Calculated properties

Crystal, Case, Method, Highest occupied level of the slab relative to vacuum [eV], Conduction band minimum of the slab relative to vacuum [eV]
α-cristobalite SiO2(101) with a surface Si-H density of 4.9 nm⁻², 1.63 nm² cell, HSE06-D3(BJ)//r²SCAN+rVV10, -8.93, -0.38